KBaNiF7 (P21/m), element: F, temperature: 800, vacancies: 0; PET-MAD corrected by r2SCAN+U, by classical dynamics (remark: an upper limit); log₁₀ D*_F (800 K, perfect crystal, MD with DFT-corrected potential, value or upper limit) -6.23 cm²/s; log σ_ion (or upper bound) for F in the ideal lattice at T = 800 K -0.64 log₁₀ of S/cm
BAs, doped with 10^19.55 cm⁻³ Be, grown at 880 °C with anion share 0.2; HSE (25% exact exchange, 33% in cubic BN); acceptor energy level 0.0488 eV
Tl2Cu11Se7 (I4/mmm, no. 139); DFT-r2SCAN; density 7.51 g/cm^3; ΔE vs. competing phases 84 meV/atom; E_coh per atom 3.38 eV per atom; DOS(EF) 0.31 per eV per atom
5% CdTe-alloyed ZnTe:P (N_P = 10^19.3 cm⁻³, T_growth = 1000 °C, anion share = 0.4); VASP (PBEsol); base-10 logarithm of the hole concentration per cm³ 19.32; log10 of the compensating charge density in cm⁻³ 14.3; thermodynamic supersaturation -0.470 eV
YAsO3 (P-1, no. 2); r2SCAN+rVV10; net magnetic moment μ 0.0 Bohr magnetons per atom
Ag/2-layer MgS/GaAs(110) stack; our DFT code (LDA); electron SBH 1.44 eV; log₁₀ of the areal density of midgap states 13.41 per eV and cm²; ideal work of separation 1.41 J m⁻²; slope parameter S 0.28
LaCu2Si2(112) slab (I4/mmm, no. 139); DFT-r2SCAN; surface energy per unit area 1.4 J m⁻²
H3GeNMe2 at 100 °C; PySCF (B3LYP, small basis); ΔE of reaction on oxide -0.41 eV; log₁₀ of the exposure needed for conformal coating of the hole (Pa·s) 5.62; log₁₀(fraction of the slower surface coated) -9.63
Hf2Ga3 (Fdd2); DFT-r2SCAN; bulk elastic modulus 129 GPa
Al2CO (Pna21, no. 33); DFT-r2SCAN; calculated bandgap energy 3.3 eV
Na6Li14Si5O20 (P1, no. 1); DFT-r2SCAN; density 2.48 g/cm^3; ΔE vs. competing phases 47 meV/atom; E_coh per atom 4.86 eV per atom
rock-salt ThAs; DFT-r2SCAN; density 9.38 g/cm^3; ΔE vs. competing phases -232 meV/atom; E_coh per atom 6.01 eV per atom; DOS(EF) 0.65 per eV per atom
Ba2Sb (P63/mmc, no. 194); r2SCAN+rVV10; density 5.66 g/cm^3; ΔE vs. competing phases 125 meV/atom; E_coh per atom 3.41 eV per atom; DOS(EF) 0.80 per eV per atom; vs experiment: Ba2Sb (La2Sb type, I4/mmm): density 5.23 g/cm³ (X-ray diffraction)
CuHgCl3 (P21/m, no. 11); r2SCAN+rVV10; average volume per atom 24 Å3/atom
SiC:P ([P] = 1×10¹⁶ cm⁻³, ε = +0.6%); VASP (r2SCAN) (remark: the next with an even envelope); splitting ΔE to the next level 32.4 meV
Y2O2(TeO3) (P21/m); DFT-r2SCAN; average volume per atom 15 Å3/atom